First-principles data

* LaNiAu2 (No. 63): GGA-PBEsol volume per atom 19.1 Å³ per atom
* Cs2TaBr4I2 (No. 139): r2SCAN+SOC volume per atom 38.8 Å³ per atom
* La4GaSb (No. 15): MACE-MPA-0 (machine-learned potential) volume per atom 31.1 Å³ per atom
* Ge4Bi3SbS4Te6 (No. 8): rev-vdW-DF2 volume per atom 28.4 Å³ per atom